{"compound": "β-Si3N4(0001) (6.0 OH/nm², 6.0 NH/nm²)", "system": "N atom (in C8H25N4Zr; bonded to H, 2 C and Zr) of reacted Zr(NMe2)4 (turned into C8H25N4Zr (with H from the slab, on O)), coverage 0.67 × 10¹⁴ cm⁻²", "method": "HSE06 ΔSCF on r2SCAN+rVV10 geometries", "remark": "its lab check passed, but had no case like this; the surface is metastable, as it has a lower form; other products may be lower", "E_B(N 1s) (adsorbate-free surface E_vac = 0, calibrated to one experimental line) [eV]": 405.95, "N 1s CLS relative to the substrate component [eV]": 3.05}